Calculations on monoclinic Ba2In3Mg (No. 8) (at 0.5 GPa) with MACE-MPA-0 (machine-learned potential) yield a wavenumber of the lowest-lying optical phonon at the Brillouin zone centre (negative if imaginary) of 55.12 cm⁻¹.

With DFT-HSE06, we obtain for Lu2HfO5 (C2/c) (on the lattice of Lu2TiO5) a wavenumber of the lowest-lying optical phonon at the Brillouin zone centre (negative if imaginary) of 66.72 cm⁻¹.

Calculations on trigonal At3CsRb2 (No. 164) ((0001) biaxial strain, ε = -0.5%) with DFT-PBEsol yield a wavenumber of the lowest-lying optical phonon at the Brillouin zone centre (negative if imaginary) of 30.00 cm⁻¹, an ε∞ (isotropic average) of 3.183, a zero-frequency electronic refractive index (directional average) of 1.784 and an extraordinary minus ordinary refractive index of 0.004.

With DFT-PBEsol, we obtain for trigonal RaSe3Sr2 (No. 164) (+2% biaxial strain in (11-20), no Poisson relaxation) a wavenumber of the lowest-lying optical phonon at the Brillouin zone centre (negative if imaginary) of 52.75 cm⁻¹, an ε∞ (isotropic average) of 5.349 and a zero-frequency electronic refractive index (directional average) of 2.313.

Calculations on Pb3Ge5 (Amm2) (+2.25% biaxial strain in the (010) plane, other dimensions held) with DFT-PBEsol yield a wavenumber of the lowest-lying optical phonon at the Brillouin zone centre (negative if imaginary) of 23.89 cm⁻¹.

With PET-MAD-S 1.6 (machine-learned potential), we obtain for tetragonal HfMoTa2 (No. 123) a wavenumber of the lowest-lying optical phonon at the Brillouin zone centre (negative if imaginary) of 103.4 cm⁻¹.

With r2SCAN+rVV10, we obtain for trigonal ordered HfS1.25Te0.75 (No. 156) (at the lattice parameters of Ti4S5Te3) a wavenumber of the lowest-lying optical phonon at the Brillouin zone centre (negative if imaginary) of 16.06 cm⁻¹.

When unstrained AlP (zincblende, F-43m) is measured, the thermal conductivity is 90 W/(m K) (298 K). With DFT-r2SCAN, we obtain for zinc-blende aluminum phosphide (+1% strain applied along the [110] axis) a wavenumber of the lowest-lying optical phonon at the Brillouin zone centre (negative if imaginary) of 436.1 cm⁻¹, an average κL at 300 K of 107.8 W/m-K and an average κL at 300 K (isotopically pure) of 107.8 W/m-K.

With PET-OMat-S (machine-learned potential), we obtain for tetragonal Al3AsP2 (No. 119) (+1.5% biaxial strain in (001), no Poisson relaxation) a wavenumber of the lowest-lying optical phonon at the Brillouin zone centre (negative if imaginary) of 107.7 cm⁻¹.

With vdW-DF-C09, we obtain for 1T-NbSe2 (P-3m1) (+1.8% shear strain between [11-20] and [0001]) a wavenumber of the lowest-lying optical phonon at the Brillouin zone centre (negative if imaginary) of 146.5 cm⁻¹.

Calculations on monoclinic AgCu3O2 (No. 3) with DFT-PBEsol yield a wavenumber of the lowest-lying optical phonon at the Brillouin zone centre (negative if imaginary) of 28.11 cm⁻¹.

Calculations on cubic inverse perovskite GeOSr3 with rev-vdW-DF2 yield a wavenumber of the lowest-lying optical phonon at the Brillouin zone centre (negative if imaginary) of 69.73 cm⁻¹.

Calculations on La2MgO2 (I4/mmm) with DFT-PBEsol yield a wavenumber of the lowest-lying optical phonon at the Brillouin zone centre (negative if imaginary) of 126.7 cm⁻¹, a ρc (phonon-limited, 300 K) of 163.7 micro-ohm cm and a λep of 1.680.

Calculations on Sc2HfZn6 (P6/mmm) with MACE-MPA-0 (machine-learned potential) yield a wavenumber of the lowest-lying optical phonon at the Brillouin zone centre (negative if imaginary) of 88.29 cm⁻¹.

With DFT-r2SCAN, we obtain for tetragonal AsHf (No. 129) (remark: doubtful) a wavenumber of the lowest-lying optical phonon at the Brillouin zone centre (negative if imaginary) of 35.61 cm⁻¹.

With PET-MAD-S 1.6 (machine-learned potential), we obtain for monoclinic Ca2Co3FeP2Si2 (No. 5) ((001) biaxial strain, ε = +1.2%) a wavenumber of the lowest-lying optical phonon at the Brillouin zone centre (negative if imaginary) of 160.5 cm⁻¹.